{"formula": "ZrHfO4", "sg": "Pc", "case": "biaxial ε_∥ = -2.4%, (001) plane", "xc": "HSE06@PBE", "calculated smallest direct gap [eV]": 6.146}